DFT (r2SCAN) run on InGaZnO4 in the amorphous phase, O atom (bonded to 1 In, 1 Ga and 2 Zn; to 2 In and 2 Zn without the defect; 1.78 Å from the defect) at an O vacancy holding one H (charge -1; as H on metal; the missing O was bonded to 2 In and 1 Zn; nearest metals In at 2.0 Å, In at 2.1 Å, Zn at 2.4 Å, Ga at 2.8 Å and Ga at 2.9 Å) (remark: not checked against measurements; a learned potential made the glass; metals trap two of the electrons, and in HSE06 such forms are almost never as stable as charge +1; without the cell's charged background, about 0.2 eV higher per unit of positive charge; with the core hole its sign may differ) finished: initial-state O 1s binding-energy shift (relative to its element's mean in the defect-free film) = -0.15 eV, initial-state O 1s binding-energy shift (relative to the same atom without the defect) = 0.14 eV